DFT results

According to r²SCAN+rVV10, an SnS-type monolayer of SiS (uniform polarization reversal at fixed lattice, at the transition state) (remark: not checked against measurements) has a smallest Si-S separation for Si atoms having 5 neighbors of 2.23 Å, a longest Si–S contact around Si in 5-fold coordination of 3.38 Å, a smallest Si-S separation for Si atoms having 3 neighbors of 2.22 Å and a longest Si–S contact around Si in 3-fold coordination of 2.37 Å.